{"compound": "gaseous SnMeCl3⁻", "system": "doublet, anion of: trichloro(methyl)tin", "method": "ωB97X-D3(BJ)", "Sn–C distance [angstrom]": 2.144, "Sn–Cl distance (center to ligand) [angstrom]": 2.500, "∠C–Sn–Cl [degrees]": 95, "smallest chlorine–tin–chlorine angle [degrees]": 118, "largest Cl–Sn–Cl bond angle [degrees]": 120}
{"compound": "gas-phase dissociation Hf(NMe2)2(OH)⁺ → Hf(NMe2)(OH) + NMe2⁺", "method": "ωB97M-V//ωB97X-D3(BJ)", "remark": "not checked against measurements; a ground state's spin is unsure; the ion is taken intact, though it has a lower isomer", "reaction energy for dissociation at 0 K [eV]": 6.90}
{"compound": "isolated neutral Fe–Sb atom pair", "system": "classical trajectories on the repulsive branch of the lowest potential curve found, at the stated c.m. energy", "method": "scalar-relativistic r²SCAN", "remark": "not checked against measurements", "diffusion cross section at 100 eV [Å²]": 4.45, "diffusion cross section at 300 eV [Å²]": 2.79, "diffusion cross section at 1000 eV [Å²]": 1.48, "diffusion cross section at 3000 eV [Å²]": 0.785}
{"compound": "amorphous 3:2:1 indium-gallium-zinc oxide", "system": "Ga atom (bonded to 4 O; 2.65 Å from the defect) at interstitial H (charge -1; as H on metal; nearest metals In at 1.7 Å, In at 2.0 Å, Ga at 2.6 Å, Ga at 2.7 Å and Ga at 3.5 Å)", "method": "DFT-r2SCAN", "remark": "such values missed their lab check; a learned potential made the glass; usually not the lowest form at this charge", "quadrupole interaction constant C_Q of the ⁷¹Ga nucleus [MHz]": -16.6, "electric field gradient asymmetry parameter": 0.37}
{"compound": "amorphous HfO2 with 6.7 OH per 100 Å² of surface", "system": "bis(ethylcyclopentadienyl)ruthenium adsorbed on a full inhibitor layer of aniline (bound by aniline + OH* → C6H6N* + H2O; 4.2 per nm²), less one molecule per cell,, 1.19 nm² supercell, gas pressure 10 Pa", "method": "transition-state theory on optB88-vdW//r²SCAN+rVV10", "remark": "not checked against measurements; one patch of a glass that a learned potential made; with estimated vibrations", "log10 θ_mol,eq (fractional, non-reactive) at 250 °C": -5.6}
{"compound": "(10-10) surface of AlN with one OH bonded to each outermost aluminum atom and one H to each outermost nitrogen atom", "system": "etch step *Al + *OH + HCl(g) → *Al-Cl + H2O(g) (HCl turning OH into H2O), A_cell = 0.93 nm²", "method": "r²SCAN+rVV10", "remark": "not checked against measurements; a higher saddle may lie on the way; the saddle covers only a later part of the step; the saddle covers only part of the step; the surface is metastable, as it has a lower form", "energy barrier for the back reaction from the adsorbed product complex [eV]": 0.61}
{"compound": "amorphous In-Zn oxide (In:Zn = 1:5)", "system": "O atom (bonded to 1 In and 3 Zn at 1.97 to 2.20 Å), defect-free, quenched sample 2", "method": "r²SCAN with semicore states", "remark": "such values missed their lab check; a learned potential made the glass", "nuclear quadrupole coupling constant C_Q of ¹⁷O [MHz]": 2.20}
{"compound": "gaseous Zn(iPr)2", "system": "name: diisopropylzinc", "method": "ωB97X-D3(BJ)", "q_Hirshfeld(Zn) [e]": 0.48, "Hirshfeld charge on each isopropyl ligand [e]": -0.24}
{"compound": "ferroelectric orthorhombic ZrO2", "system": "Mn_i", "method": "DFT-r2SCAN", "remark": "this charge state isn't settled", "minimum Mn–O interatomic distance in charge state +5 [angstrom]": 1.85, "minimum Mn–O interatomic distance in charge state +3 [angstrom]": 1.89, "minimum Mn–O interatomic distance in charge state +2 [angstrom]": 1.89, "minimum Mn–O interatomic distance in charge state 0 [angstrom]": 1.91}
{"compound": "amorphous InGaZnO4", "system": "Ga atom (neighbours O at 1.81, 1.81 and 1.86 Å; nearest metal Ga at 3.16 Å; 1.88 Å from the defect) with the most spin in its sphere at an O vacancy (charge +1; the missing O was bonded to 2 In and 1 Ga; nearest metals In at 1.7 Å, Ga at 1.9 Å, In at 2.3 Å, Ga at 3.7 Å and Ga at 3.7 Å)", "method": "DFT-r2SCAN", "remark": "not checked against measurements; a learned potential made the glass; this method's Ga and In couplings were 30 to 70% too small in two measured radicals; the isotropic part lacks core polarization; this form is never the stable one in HSE06", "isotropic average Tr(A)/3 of the ⁶⁹Ga hyperfine tensor [MHz]": 825, "principal value of A(⁶⁹Ga) with the smallest magnitude [MHz]": 777, "intermediate-magnitude principal value of the ⁶⁹Ga hyperfine tensor [MHz]": 778, "principal ⁶⁹Ga hyperfine coupling constant of largest magnitude [MHz]": 919}
{"compound": "silanol-terminated alpha-quartz SiO2 (0001) surface, 9.7 OH nm⁻², all geminal", "system": "etch step (*O)2Si(OH)2 + HF(g) + H2O(g) → (*O)2SiF(OH) + H2O(g) + H2O(g) (HF replacing OH, with H2O as the proton's relay), 1.44 nm² slab cell", "method": "ωB97M-V//r²SCAN+rVV10 with a CCSD(T) cluster correction", "remark": "not checked against measurements", "combined adsorption energy of the two reactant molecules before reaction (negative = exothermic) [eV]": -0.89, "reaction energy at infinite separation of both reactants and products [eV]": -0.10, "reaction energy before product desorption, relative to the separated reactants [eV]": -1.14, "co-desorption energy of the two gaseous products [eV]": 1.04}
{"compound": "c-BP", "system": "Si_B", "method": "r²SCAN with HSE06 band edges + a hydrogenic model with r²SCAN's band mass", "remark": "this method missed its lab check", "(+/0) level relative to the valence band maximum [eV]": 1.91, "(+/0) level's depth below the conduction band minimum [eV]": 0.06}